Calculated properties

r2SCAN+rVV10 gives a neutral Ga atom on Si's site in clean Si(001) 2×1 (surface supercell of 2.36 nm²) a mean Ga–host bond length with Ga in the top atomic layer of 2.38 Å, an average Ga–host bond length for Ga in the second atomic layer of 2.41 Å, a mean length of the Ga atom's bonds to the host (in the third atomic layer (between the dimer rows)) of 2.40 Å, a mean length of the Ga atom's bonds to the host (in the third atomic layer (under a dimer row)) of 2.56 Å, a mean length of the Ga atom's bonds to the host (in the fourth atomic layer (between the dimer rows)) of 2.40 Å and a mean bond length ⟨d(Ga–host)⟩ for Ga at a site in the 6th atomic layer of 2.38 Å.